Q: What does DFT-HSE06 give for orthorhombic SnCu$_{2}$Te$_{3}$ (Imm2, No. 44)?
A: The formation enthalpy is -0.3 eV/atom.
In experiments on SnCu2Te3 (phase not stated), the formation enthalpy is -0.205 eV/atom (298 K, EMF).

Q: What does DFT-r2SCAN give for MoRe2B4 (Immm)?
A: The D$_{calc}$ is 12.74 g/cm³, the average nearest-neighbor distance is 2.018 Å, the unit-cell edge length a is 2.953 Å, the lattice parameter b is 3.431 Å, the cell length c is 13.16 Å and the mean distance d$_{avg}$ of the 7 nearest atoms from the Re site is 2.294 Å.

Task: estimate the DFT-r2SCAN result for tetragonal TiCu$_{2}$MgO$_{4}$ (I$\bar{4}$, No. 82).
Answer: formation enthalpy -2.1 eV/atom

Task: estimate the MS-B86bl result for cubic perovskite caesium cadmium fluoride.
Answer: effective mass of electrons 0.43 m_0